Simulation summary

Crystal & Case & Functional & Remark & Initial-state Zr 3d BE shift due to the defect for the atom with the lower of 2 distinct values 2.1 Å from its center [eV] & Average initial-state Zr 3d BE shift due to the defect for the 2 atoms in the higher-valued of 2 groups 2.1 Å from its center [eV] & Initial-state shift in the 1s binding energy of one oxygen atom caused by the defect centered 2.5 Å away [eV] & Initial-state shift in the 1s binding energy of one oxygen atom caused by the defect centered 2.6 Å away [eV] & Initial-state contribution to the defect-induced O 1s binding-energy shift ΔEB of an individual atom 2.8 Å from the defect center (algebraically 3rd highest of 3 distinct shifts at that distance) [eV] & Initial-state O 1s binding-energy shift caused by the defect, mean over 2 atoms 2.8 Å from the defect's centre, the 2nd highest in value of 3 sorts there [eV] \\
\hline
monoclinic ZrO2(010) sandwiched between TiN(001) electrodes with an excess of 5.5 O atoms/nm² & interstitial O (4.3 Å into the monoclinic ZrO2(010) from the electrode's outer plane; nearest its centre are O at 0.0 Å, Zr at 2.1 Å and Zr at 2.1 Å) in a stack & PBEsol on r²SCAN geometries & atoms' shifts narrowly missed their lab check; one small model of the interface; includes a wider rearrangement of the stack & -0.50 & -0.06 & -0.08 & -0.06 & -0.41 & -0.08 \\